Simulation summary

Formula & Space group & Case & Method & Remark & Result & experiment \\
\hline
monoclinic GeSi$_2$O$_6$(010) & C2/c & 11.1 Å thick & DFT-HSE06 & - & surface energy 2.0 J/m² & - \\
GaO (gallium(II) oxide) & - & (110) surface slab, ≈9 Å thick, Ga → In substitution at the outermost Ga sites & HSE03 & doubtful: a missing or small moment may come from starting with too little spin, or none & calculated band gap 0.0 eV & - \\
Li3AlGa2O6 & Cm & (010) surface, 4.6 Å film & r²SCAN+D3(BJ) & - & calculated smallest direct gap 2.991 eV & - \\
CsRb3Cu2P2 & Pm & Ba substituting for Cs, 1 in 4 & DFT-HSE06 & doubtful: it includes the strain energy of another functional's geometry & substitution energy 0.3 eV & - \\
trigonal Ir$_3$Si$_2$ & P-3m1 & - & DFT (LDA) & - & calculated band gap 0.0 eV & - \\
BaFe2Al9 & P6/mmm & neutral Al-on-Fe antisite, 24-atom cell & DFT-r2SCAN & - & density of states within about 0.4 eV of the Fermi level 0.286 states/eV per atom & - \\
tetragonal CaWO$_4$ (calcium wolframate) & I4$_1$/a & - & DFT-r2SCAN & - & lattice constant a 5.258 Å; lattice constant c 11.36 Å; density 6.088 g/cm³; mean distance to the nearest neighbour 1.906 Å; mean distance from Ca to its 8 nearest neighbours 2.457 Å & a = 5.249, c = 11.374 Å (scheelite), density = 6.1 g/cm³ (scheelite, specific gravity) \\
monoclinic CuMnBiSe$_3$(010) & P2$_1$/m & 7.9 Å thick & HISS & not the ground state & electron affinity 4.0 eV & - \\
MgBePb2P4 & I-4 & - & DFT-r2SCAN & - & volume 24 Å³ per atom & - \\
monoclinic Sc$_3$In$_3$Ga$_2$N$_8$ & Pm & Al$_{In}$ center (site 3 of 3), 1 of 6 replaced & PET-OMAD-S (machine-learned potential) & - & substitution energy -2.8 eV & - \\
orthorhombic Au$_5$Cu$_6$Zn & Immm & - & DFT-HSE06 & - & calculated band gap 0.0 eV & - \\
triclinic Hg$_2$Zn$_3$CdS$_2$Se$_4$ & P1 & - & DFT (LDA) & doubtful: the gap is so narrow that the bands may be inverted & hole mass (harmonic mean over directions) 0.096 m_e & - \\
rhombohedral Mg$_2$Cd$_3$STe$_4$(11-20) & R3m & 8.9 Å thick & DFT-r2SCAN & - & surface energy 0.3 J/m² & - \\
monoclinic ordered Sn$_{0.5}$Ge$_{0.25}$Si$_{0.25}$ & Pm & Ge$_{Si}^{0}$ center (next to 1 Ge and 3 Sn), calculated in a cell of 24 atoms & DFT-HSE06 & - & density of states within about 0.4 eV of the Fermi level 0.043 states/eV per atom & - \\
tetragonal Y$_3$Ge$_2$ & P4/mbm & - & r²SCAN+D3(BJ) & - & density of states within about 0.2 eV of the Fermi level 0.803 states/eV per atom & - \\
Sc4Pd2AgGa & R-3m & neutral Sc-on-Pd antisite, 32-atom cell & DFT-r2SCAN & - & mean outward shift of the defect site's first shell of neighbours 0.014 Å; largest shift of a host atom 0.368 Å & - \\
orthorhombic WCr(001) & Imma & 17.0 Å thick & BLYP & doubtful: it includes the strain energy of another functional's geometry & surface energy 2.5 J/m² & - \\
HfAgGe2 & P4/nmm & - & DFT-HSE06 & - & density of states within about 0.4 eV of the Fermi level 0.340 states/eV per atom & - \\
orthorhombic Nb$_2$W$_2$Mo(010) & Fmm2 & 6.8 Å thick & DFT-PBEsol & - & density of states within about 0.2 eV of the Fermi level 1.002 states/eV per atom & - \\
half-Heusler TiPtGe & F-43m & Zn$_{Ti}$ center, 1 of 8 replaced & DFT-HSE06 & doubtful: it includes the strain energy of another functional's geometry & substitution energy 3.0 eV & - \\
rhombohedral Lu$_3$TeSe$_2$H$_3$ & R32 & - & DFT-r2SCAN & - & bulk modulus 83 GPa & - \\
monoclinic AgAu$_3$In & C2/c & - & DFT-PBEsol & - & density of states within about 0.4 eV of the Fermi level 0.293 states/eV per atom & - \\
orthorhombic Rb$_2$K$_2$Zn$_2$SiGe & Amm2 & - & GW (G0W0@r²SCAN) & - & calculated band gap 1.1 eV & - \\
Sc3HfZn4 & P4/mmm & neutral Sc-on-Hf antisite, 32-atom cell, from the pure elements & DFT-r2SCAN & - & formation energy -0.4 eV & - \\
V6RhPt & Pm-3 & Ir substituting for Rh, 1 in 4 & DFT-HSE06 & - & substitution energy -0.8 eV & - \\
BaCuPS4 & I-4 & - & DFT-HSE06 & - & volume 27 Å³ per atom & - \\
tetragonal GdScGe(001) & I4/mmm & 15.5 Å thick & DFT-HSE06 & doubtful: it includes the strain energy of another functional's geometry & surface energy 0.9 J/m² & - \\
monoclinic BaPbIn$_4$O$_8$ & P2/m & - & DFT-r2SCAN & - & formation energy -1.8 eV per atom & - \\
Cd4Pt4SiGe3 & Pm & - & PET-OMAD-S (machine-learned potential) & doubtful: it relaxed to a cell whose proportions differ from the given one's by over 8% & formation energy -0.4 eV per atom & - \\
monoclinic Cd$_2$Zn$_8$Se$_7$STe$_2$ & C2 & - & DFT-HSE06 & - & calculated band gap 1.6 eV & - \\
monoclinic Mn$_2$Pd$_6$Ag(100) & C2/m & 12.3 Å thick & DFT-PBEsol & not the ground state & net magnetic moment 1.1 μB per atom & - \\
trigonal MgCdSSe & P3m1 & - & DFT-r2SCAN & - & lattice constant a 4.188 Å; lattice constant c 20.39 Å & - \\